Computed values

formula & symmetry & theory & result \\
\hline
orthorhombic BPRu$_{2}$Sc & No. 63 & HSE & heat of formation -0.79 eV atom⁻¹ \\
orthorhombic PtY$_{2}$ & No. 62 & r²SCAN & longest Y bond length in the first coordination shell 3.055 Å \\
tetragonal GePtSiTi$_{2}$ & No. 87 & PET-OMat-S (machine-learned potential) & average volume per atom 15.5 Å3/atom \\
rhombohedral AgFr$_{3}$PRb$_{2}$Sb & No. 160 & GGA-PBEsol & calculated lowest direct band-gap energy E$_{dir}$ 1.042 eV \\